Calculated properties

monoclinic RbCaBrI2 (No. 11), (010)-oriented surface, slab thickness = 4.6 Å / PBEsol+D3(BJ) / electron affinity: 2.36 eV